Simulation summary

NiCuGa₄ (Fmmm), Au_Ni, site fraction 1/4 / r²SCAN (remark: doubtful: the k-mesh, or the interpolation on it, may be too coarse) / lattice parameter along the a axis: 8.567 angstrom / unit-cell parameter b: 8.452 angstrom / cell length c: 10.04 angstrom
HfVCo₄ (F4̄3m) / GGA-PBEsol / lattice parameter along the a axis: 6.613 angstrom
double perovskite Sr₂IrCuO₆, Mn_Cu, site fraction 1/5 / r²SCAN (remark: not the ground state) / lattice parameter along the a axis: 5.396 angstrom / cell length c: 8.388 angstrom / average distance from the impurity site to the 4 nearest atoms: 1.906 angstrom / relative change in volume per atom: -0.087 %
KTlO₂ (R3̄m), In_Tl, site fraction 1/13 / r²SCAN / lattice parameter along the a axis: 3.438 angstrom / cell length c: 18.31 angstrom / average distance from the impurity site to the 6 nearest atoms: 2.235 angstrom / relative change in volume per atom: -0.611 %
TiIrZn₂ (F4̄3m), Ta_Ti, site fraction 1/8 / r²SCAN / lattice parameter along the a axis: 6.122 angstrom / average distance from the impurity site to the 8 nearest atoms: 2.675 angstrom / relative change in volume per atom: 0.519 %
Fe₂Ni₇ (P3̄1m), Co_Ni (next to 6 Fe and 6 Ni), site fraction 1/21 / r²SCAN / lattice parameter along the a axis: 4.299 angstrom / cell length c: 6.082 angstrom / average distance from the impurity site to the 12 nearest atoms: 2.482 angstrom / relative change in volume per atom: 0.073 %
In₇N₂PAs₄ (Imm2), Sn_In (site 1 of 7), doped with 7.14% tin / r²SCAN / lattice parameter along the a axis: 4.081 angstrom / unit-cell parameter b: 4.109 angstrom / cell length c: 39.91 angstrom / average distance from the impurity site to the 2 nearest atoms: 2.217 angstrom / relative change in volume per atom: 0.504 %
SrPdP (I4₁md) / r²SCAN / lattice parameter along the a axis: 4.248 angstrom / cell length c: 14.42 angstrom / ρ: 5.743 g/cm3 / average distance from each atom to its closest neighbor: 2.674 angstrom / shortest nearest-neighbor distance: 2.414 angstrom
Ga₃Al₅N₇P (P3m1), Sc_Al (site 1 of 5), site fraction 1/15 / r²SCAN / lattice parameter along the a axis: 3.231 angstrom / cell length c: 21.06 angstrom / average distance from the impurity site to the 4 nearest atoms: 2.092 angstrom / relative change in volume per atom: 1.367 %
K2TeS3 (P21/c), Sb substituting for Te, 1 in 4 / r²SCAN / lattice parameter along the a axis: 6.406 angstrom / unit-cell parameter b: 9.102 angstrom / cell length c: 14.69 angstrom / average distance from the impurity site to the 3 nearest atoms: 2.367 angstrom / relative change in volume per atom: 0.088 %
Na₃InP₂O₈ (C2/m), Si_P, site fraction 1/8 / HSE / lattice parameter along the a axis: 8.717 angstrom / unit-cell parameter b: 5.502 angstrom / cell length c: 7.036 angstrom / average distance from the impurity site to the 4 nearest atoms: 1.627 angstrom / relative change in volume per atom: 0.675 %
CoFe (Pm3̄m) / GGA-PBEsol / lattice parameter along the a axis: 2.798 angstrom / ρ: 8.705 g/cm3 / average distance from each atom to its closest neighbor: 2.423 angstrom / shortest nearest-neighbor distance: 2.423 angstrom; vs observed: a = 2.86 Å (wairauite), density 8.23 g/cm³ (wairauite, calculated from X-ray cell)
CaIr₂Ge₂ (I4/mmm), Ru_Ir, site fraction 1/10 / r²SCAN / lattice parameter along the a axis: 4.170 angstrom / cell length c: 10.32 angstrom / average distance from the impurity site to the 4 nearest atoms: 2.417 angstrom / relative change in volume per atom: 0.096 %
BaNiCu₂ (R3̄m), Pd_Cu, site fraction 1/16 / r²SCAN / lattice parameter along the a axis: 4.191 angstrom / cell length c: 16.32 angstrom / average distance from the impurity site to the 6 nearest atoms: 2.530 angstrom / relative change in volume per atom: 0.562 %
Ta3InB2 (P63/mmc), Nb substituting for Ta (3-fold site), 1 in 18 / r²SCAN / lattice parameter along the a axis: 3.273 angstrom / cell length c: 19.42 angstrom / average distance from the impurity site to the 3 nearest atoms: 2.210 angstrom / relative change in volume per atom: 0.085 %
beta-In₂S₃, Ge_In (site 1 of 3), site fraction 1/16 / r²SCAN / lattice parameter along the a axis: 7.652 angstrom / cell length c: 32.62 angstrom / average distance from the impurity site to the 6 nearest atoms: 2.560 angstrom / relative change in volume per atom: -0.736 %
Ba₂LuBiO₆ (R3̄), Ge_Bi, site fraction 1/4 / r²SCAN / lattice parameter along the a axis: 5.989 angstrom / cell length c: 14.63 angstrom / average distance from the impurity site to the 6 nearest atoms: 1.953 angstrom / relative change in volume per atom: -2.682 %
InGa₂AlAs₄ (C2/m) / GGA-PBEsol / lattice parameter along the a axis: 14.36 angstrom / unit-cell parameter b: 3.768 angstrom / cell length c: 6.529 angstrom
SrCaPb2Te4 (P2/m) / HSE / lattice parameter along the a axis: 8.006 angstrom / unit-cell parameter b: 4.621 angstrom / cell length c: 8.040 angstrom / ρ: 6.228 g/cm3 / average distance from each atom to its closest neighbor: 3.257 angstrom / average distance from Pb to its 6 nearest neighbors: 3.276 angstrom
Ti3AlC (Pm-3m), Mg substituting for Al, 1 in 8 / r²SCAN / lattice parameter along the a axis: 4.176 angstrom / average distance from the impurity site to the 12 nearest atoms: 3.009 angstrom / relative change in volume per atom: 0.652 %
Cs₂PtF₄Cl₂ (I4/mmm), K_Cs, site fraction 1/8 / r²SCAN / lattice parameter along the a axis: 6.985 angstrom / cell length c: 8.247 angstrom / average distance from the impurity site to the 12 nearest atoms: 3.251 angstrom / relative change in volume per atom: -1.885 %
Hf₄SSe₃Te₄ (Pm), Sc_Hf (site 3 of 4), site fraction 1/8 / r2SCAN+D3(BJ) / lattice parameter along the a axis: 6.677 angstrom / unit-cell parameter b: 3.821 angstrom / cell length c: 13.10 angstrom / average distance from the impurity site to the 6 nearest atoms: 2.759 angstrom / relative change in volume per atom: -0.660 %
rhombohedral perovskite BiAlO₃, As_Al, site fraction 1/8 / r²SCAN / lattice parameter along the a axis: 5.429 angstrom / cell length c: 13.66 angstrom / average distance from the impurity site to the 6 nearest atoms: 2.124 angstrom / relative change in volume per atom: 4.803 %
ZrW₄O₁₂ (I4/mmm) / r²SCAN / lattice parameter along the a axis: 7.625 angstrom / cell length c: 7.319 angstrom
Hf₂Mo₂C₃Si (P3m1), Fe_Mo (site 3 of 4), doped with 25% iron / r²SCAN / lattice parameter along the a axis: 3.196 angstrom / cell length c: 22.12 angstrom / average distance from the impurity site to the 3 nearest atoms: 1.907 angstrom / relative change in volume per atom: -3.305 %
LuNi (Pnma) / r²SCAN / lattice parameter along the a axis: 6.903 angstrom / unit-cell parameter b: 4.017 angstrom / cell length c: 5.310 angstrom / ρ: 10.54 g/cm3 / average distance from each atom to its closest neighbor: 2.631 angstrom / shortest nearest-neighbor distance: 2.460 angstrom
CrMnAs (P4/nmm), vanadium incorporated on the Mn sublattice, site fraction 1/8 / GGA-PBEsol / lattice parameter along the a axis: 3.583 angstrom / cell length c: 6.076 angstrom / average distance from the impurity site to the 9 nearest atoms: 2.598 angstrom / relative change in volume per atom: -0.053 %
Ca₈BiSb₅ (I4̄), Sn_Sb (site 1 of 2), site fraction 1/10 / r²SCAN / lattice parameter along the a axis: 9.544 angstrom / cell length c: 9.464 angstrom / average distance from the impurity site to the 8 nearest atoms: 3.404 angstrom / relative change in volume per atom: 0.493 %
Ti2GaC MAX phase (P63/mmc), Tl substituting for Ga, 1 in 8 / r²SCAN / lattice parameter along the a axis: 3.079 angstrom / cell length c: 13.47 angstrom / average distance from the impurity site to the 12 nearest atoms: 2.990 angstrom / relative change in volume per atom: 1.573 %
TiNbO₄ (Cm), N_O (site 7 of 9), doped with 8.33% nitrogen / r²SCAN / lattice parameter along the a axis: 8.983 angstrom / unit-cell parameter b: 6.662 angstrom / cell length c: 7.311 angstrom / average distance from the impurity site to the 3 nearest atoms: 1.957 angstrom / relative change in volume per atom: 0.461 %
Mn₂CoAl (F4̄3m), W_Co, doped with 25% tungsten / r²SCAN (remark: doubtful) / lattice parameter along the a axis: 5.965 angstrom / average distance from the impurity site to the 8 nearest atoms: 2.647 angstrom / relative change in volume per atom: 2.996 %
SbP₅ (P2₁/m) / r²SCAN / lattice parameter along the a axis: 4.849 angstrom / unit-cell parameter b: 9.522 angstrom / cell length c: 5.755 angstrom / ρ: 3.557 g/cm3 / average distance from each atom to its closest neighbor: 2.267 angstrom / β (conventional cell): 103.6 deg